unmodified cobalt (0001), ordered monolayer of the alkyne C10H18 (R-C≡CH → RCC* + ½ H2, R = octyl), grafting density 4.76 molecules/nm², 1 per simulation cell
functional: BEEF-vdW on rev-vdW-DF2 geometries
remark: not checked against measurements; uncertain by about 0.2 μB
FM slab spin moment difference, coated minus uncoated: -1.2 μB per molecule